Calculated properties

Hg3Bi4Sb2 (space group P-1) by r²SCAN+rVV10 → volume 30.7 Å³ per atom
AgMgVO4 (space group Pnma) by r²SCAN → volume 12.0 Å³ per atom